- initially bare Si0.5Ge0.5(100), with buckled dimers (p(2×2)), after adsorbing 0.8 HCl per nm², removal of one surface atom as SiCl(g), in-plane supercell area: 1.23 nm2: RPBE//r2SCAN+rVV10 (remark: not checked against measurements; an upper bound; one random arrangement of the alloy) minimum removal energy over the sites sampled, any ligands coming from the surface 4.53 eV
- amorphous InGaZnO4 quenched at 270 K/ps, O atom (bonded to 1 In and 3 Zn; 3.32 Å from the defect) at an O vacancy holding one H (charge -1; as H on metal; the missing O was bonded to 1 In, 1 Ga and 2 Zn; nearest metals Zn at 1.8 Å, In at 2.0 Å, Ga at 2.2 Å, Zn at 2.3 Å and In at 3.4 Å): DFT (r2SCAN) (remark: not checked against measurements; a learned potential made the glass; it may ionize in a larger cell; metals trap two of the electrons, and in HSE06 such forms are almost never as stable as charge +1; includes a lasting rearrangement of the glass; without the cell's charged background, about 0.2 eV higher per unit of positive charge; with the core hole its sign may differ) initial-state O 1s core-level binding energy shift relative to the O average in the defect-free film -0.42 eV, initial-state O 1s core-level shift (CLS) from the same atom's binding energy in the pristine structure -0.22 eV
- clean α-Al2O3(0001) surface, N atom (bonded to 2 H and N) of intact adsorbed N2H4, 0.73 nm⁻² coverage: HSE06 ΔSCF on r2SCAN+rVV10 geometries (remark: not checked against measurements) N 1s core-level shift (CLS) from the line of N with bonds to 2 H and to N in gas-phase N2H4 -0.06 eV
- Ruddlesden-Popper Ca2HfO4, (001) film at +2% biaxial strain, space group Pbca, the ideal Ruddlesden-Popper cell's axes a ≤ b, single domain at 0 K and fixed strain: r2SCAN+rVV10 with PBEsol's Born charges and ε∞ (remark: not checked against measurements) out-of-plane εr between E = −1 and +1 MV/cm 12.8, electric-field-induced polarisation normal to the film plane at 1 MV/cm 1.05 μC/cm², dielectric energy storage density under a field of 1 MV/cm perpendicular to the film 0.52 J/cm³
- a 3-atom W cluster on bare GaN(10-10), unreacted with the surface: r2SCAN+rVV10 (remark: this method missed its lab check) energy of the heaped or upright form less the flat-lying form 1.14 eV
- bare Cu(111), reaction Ru(EtCp)2 → C14H17Ru* + H* (by C-H scission; Ru(EtCp)2 = bis(ethylcyclopentadienyl)ruthenium) at a full inhibitor layer of pyrrole (bound by pyrrole → C4H4N* + ½ H2; 4.0 per nm²), 1.48 nm² cell: r2SCAN+rVV10 (remark: not checked against measurements) ETS relative to the separated reactants 1.04 eV, ETS − EIS, with the adsorbed state as initial state (IS) 2.05 eV, ΔETS, inhibited minus uninhibited surface, each at its best site 1.08 eV
- amorphous Al2O3 on amorphous InGaZnO4, O vacancy with added 2 F (charge 0; 5.6 Å into the amorphous Al2O3 from the interface; nearest its centre are F at 1.4 Å, Al at 1.7 Å and O at 1.9 Å) in a stack: PBEsol on HSE06 geometries (remark: atoms' shifts narrowly missed their lab check; one small model of the interface) initial-state contribution to the defect-induced O 1s binding-energy shift ΔEB of an individual atom 4.0 Å from the defect center (algebraically lower of 2 distinct shifts at that distance) -0.03 eV, defect-induced chemical shift of the oxygen 1s binding energy (initial state, one atom, higher-valued of 2 environments at 4.0 Å from the defect centre) 0.11 eV, initial-state contribution to the defect-induced Al 2p binding-energy shift ΔEB of an individual atom 4.4 Å from the defect center (algebraically lower of 2 distinct shifts at that distance) 0.11 eV, defect-induced chemical shift of the aluminum 2p binding energy (initial state, one atom, higher-valued of 2 environments at 4.4 Å from the defect centre) 0.30 eV, defect-induced initial-state O 1s CLS of a single atom at 4.5 Å from the centre of the defect 0.02 eV, defect-induced initial-state O 1s CLS of a single atom at 4.6 Å from the centre of the defect 0.06 eV
- quartz (SiO2) (P3221), complex of Sn replacing Si and B replacing Si, charge 0, spin 1/2, about C1 symmetry, nucleus: Si with 4 O at 1.60 to 1.65 Å, 3.11 Å from the atom with the most spin: r2SCAN on HSE06 geometries (remark: the isotropic part lacks core polarization) ²⁹Si Fermi contact term 17.2 MHz, ²⁹Si dipolar hyperfine coupling T (A∥ = a_iso + 2T) -0.55 MHz
- NH3 adlayer on the Si-terminated CoSi2 (111) facet, periodic surface cell of 1.12 square nanometres: rev-vdW-DF2 (remark: not checked against measurements) average binding energy per adsorbate at 0.9 per nm², with negative meaning bound -0.87 eV, average binding energy per adsorbate at 3.6 per nm², with negative meaning bound -0.52 eV
- TiSi2 (Fddd), free-standing 1.7 nm thick (001) film, cell axes a, b, c in order of increasing length, atomic layers: 8, adsorbate: ordered atomic F on the top side, areal density: 5.1 atoms/nm²: DFT (r2SCAN) relaxed interlayer distance between layers 1 and 2 from the top 2.159 Å, relaxed interlayer distance between layers 2 and 3 from the top 2.146 Å, relaxed interlayer distance between layers 3 and 4 from the top 2.128 Å
- gas-phase dissociative ionization e⁻ + nacnac → CH3NC(CH3)CHCCH3 + NMe⁺ (rearranged) + 2 e⁻, parent molecule: the neutral radical of the N,N'-dimethyl-2,4-pentanediiminato ligand: B2GP-PLYP-D3(BJ)//ωB97X-D3(BJ) (remark: not checked against measurements; spin-contaminated) thermochemical threshold at 0 K 11.60 eV
- wurtzite AlN with In on 8.33% of the cation sites, (0001) film at -3% biaxial strain, one quasi-random Al44In4N48 cell: DFT (r2SCAN) (remark: the same calculation in HSE06 missed its lab check) calculated band gap (counting any defect levels) 4.27 eV
- clean Ru(0001), reaction HfI4 → HfI3* + I* at a full inhibitor layer of acetic acid (bound by AcOH → C2H3O2* + ½ H2; 7.6 per nm²), 1.57 nm² surface unit cell, gas-phase pressure of 10 Pa: transition-state theory on r2SCAN+rVV10 (remark: not checked against measurements; from a constrained structure, not a true saddle; the inhibitors move aside, over an unknown barrier; the top may be a constrained point on the way into the layer; with estimated vibrations) kB T² d ln k/dT for the reaction from the adsorbed state at 250 °C 1.01 eV, base-10 logarithm of the Arrhenius A factor for reaction from the adsorbed precursor state in s⁻¹ at 250 °C 13.0, log10(k/s⁻¹) from the adsorbed state at 250 °C 3.3, log kb (base 10, backward reaction, s⁻¹) at 250 °C -4.1, lg of the reactive collision probability at the surface at 250 °C -10.9
- tricarbonyl(1,3-cyclohexadiene)ruthenium adsorbed on β-Si3N4(0001) with 6.0 F and 6.0 NH per nm², coverage 0.67 per nm², intact: r2SCAN+rVV10 (remark: not checked against measurements) E_ads (negative for stable adsorption) -0.67 eV
- amorphous In2O3, O atom (bonded to 3 In at 2.04 to 2.07 Å), sample 3, generated by quenching, no defect introduced: DFT (r2SCAN) (remark: such values missed their lab check; a learned potential made the glass) C_Q(¹⁷O) 4.53 MHz, η (EFG) 0.55
- the reaction CCN* → CN* + C* on Si-terminated NbSi2(10-12): rev-vdW-DF2 (remark: not checked against measurements; the surface itself rearranges) reaction energy with each species adsorbed separately 0.63 eV
- gaseous Te(NH2), name: amidotellurium: ωB97M-V without VV10//ωB97X-D3(BJ) (remark: not checked against measurements) static isotropic electronic polarizability α_iso 7.70 Å3
- Si impurity at the Σ5 (210)[001] symmetric tilt grain boundary in face-centered cubic Rh, best interstitial site found, one segregated atom per 0.81 nm² of boundary plane: DFT (r2SCAN) (remark: this method missed its lab check) segregation energy ΔE_seg from a bulk Rh substitutional site (negative if bound) -0.86 eV
- non-crystalline In–Ga–Zn oxide with [In]:[Ga]:[Zn] = 4:1:1, In atom (neighbours O at 2.07, 2.13, 2.15, 2.16, 2.24 and 2.37 Å; nearest metal Zn at 2.94 Å; 2.81 Å from the defect) at interstitial H (charge +1; as a hydroxyl; nearest metals In at 2.5 Å, In at 2.6 Å, In at 2.8 Å, Ga at 3.1 Å and In at 3.1 Å): LAK ΔSCF on r2SCAN geometries (remark: not checked against measurements; a learned potential made the glass; without the cell's charged background, about 0.2 eV higher per unit of positive charge) In 3d core-level binding energy shift relative to the In average in the defect-free film 0.14 eV
- aqueous acid attack by H3O⁺ on cluster-modeled AlN (Al(OH)2(H2O)-NHAl(OH)2(H2O)) with hydrolytic Al-N bond rupture, hydrolysis reaction, 3 additional explicit waters, etchant concentration 1 mol/L: ωB97M-V/C-PCM//B3LYP-D4 (remark: this method missed its lab check; the metal has fewer neighbors than in many solids, so may react far more easily than its film; the metal may hold too few waters; ωB97M-V's barriers on metals are below measured ones; forms with a further bridge, which can be much lower, were left out) largest free energy barrier at 25 °C measured from the reactants or any preceding minimum 52.5 kJ/mol, per-bond log10 TST rate (rate in s⁻¹) for 1 M etchant at T = 25 °C 3.6
- non-crystalline In–Ga–Zn oxide with [In]:[Ga]:[Zn] = 1:1:4, O atom (neighbours Ga at 1.82 Å (which has 4 O), Zn at 1.92 Å (4 O), In at 2.19 Å (6 O)), sample 2, generated by quenching, no defect introduced: DFT (r2SCAN) (remark: not checked against measurements; a learned potential made the glass) initial-state O 1s core-level binding energy shift relative to the O average in the defect-free film -0.09 eV
- MgCd (Pmma), r2SCAN-relaxed structure, b < a < c: LAK G/A (ballistic) across (111) 0.581 ×10¹⁵ S/m²
- thermal ALD of Ni2Si on Ni-terminated δ-Ni2Si(100) (axes b < a < c) from Ni(dmap)2, then SiH4, then H2, doses: 10 Pa for 2 s then 100 Pa for 10 s then 100 Pa for 10 s, with 5 s purges, dmap: 1-dimethylamino-2-propoxide: a mean-field microkinetic model on r2SCAN+rVV10//rev-vdW-DF2 (worse than guessing on published processes) (remark: this model missed its lab check; growth from the precursor alone may be false; the model has no sink for the precursor's carbon, so any that stays limits growth; saturation is unsure, as dense layers rebuild the surface; self-limited growth, off the film's composition, with solid Si3N4 favoured) net per-cycle Ni growth at 200 °C 4.5 atoms/nm², net per-cycle Si growth at 200 °C 9.0 atoms/nm²
- nonpolar o-phase (Pbcn) Hf0.5Zr0.5O2 (001) film with 6 layers of metal ions and vacuum on both sides, indexed with a = 5.0 Å, b = 5.7 Å, c = 5.2 Å, alternating Hf/Zr layers, coverage of 2 H2O per 28 Å² surface cell on each side: LDA on r2SCAN+rVV10 geometries (remark: not checked against measurements; sensitive to the arrangement of H) absolute difference in E_vac between the top and bottom surfaces 0.01 eV